Simulation summary

PBEsol on r²SCAN+rVV10 geometries run on 8-formula-unit anatase TiO2 cell containing 2 Sc_Ti and 2 Cl_O, lowest arrangement found, stress-free, space group P1, the ideal anatase cell's axes a ≤ b (remark: not checked against measurements) finished: mean Born effective charge of Cl along a = -1.95 e, mean Born effective charge of Cl along b = -0.50 e, mean Born effective charge of Cl along c = -1.36 e, mean Born effective charge of O along a = -2.74 e, mean Born effective charge of O along b = -3.16 e, mean Born effective charge of O along c = -2.01 e